First-principles data

r2SCAN gives Ir8Pt (I4/mmm) a volume of 14 Å³/atom.
WC predicts that Ba4Sr3MgGe4 (Pm) (keeping the Ba4Sr3MgSi4 lattice) (remark: doubtful: the gap is so narrow that the bands may be crossed or inverted) has a theoretical smallest direct gap of 0.035 eV.